| formula | case | functional | remark | result |
|---|---|---|---|---|
| In-Ga-O in the amorphous phase (In:Ga at. ratio 2:1) | O atom (bonded to 3 In and 1 Ga at 2.03 to 2.18 Å), pristine structure from quench run 5 | r²SCAN with semicore states | such values missed their lab check; a learned potential made the glass | ¹⁷O C_Q -2.00 MHz |
| reaction Ir(MeCp)(cod)* → Ir(cyclo[CCH2CH2CHCHCH2CH2CH])(MeCp)* + H* on Ir(111) precovered with 5.0 O per nm² | 1.61 nm² cell, cod: 1,5-cyclooctadiene | harmonic transition-state theory on r²SCAN+rVV10//rev-vdW-DF2 | the same calculation in rev-vdW-DF2 missed its lab check on clean surfaces' barriers | lg(k_fwd/s⁻¹) at 200 °C 6.3; lg(k_fwd/s⁻¹) at 300 °C 7.5; lg(k_fwd/s⁻¹) at 400 °C 8.4 |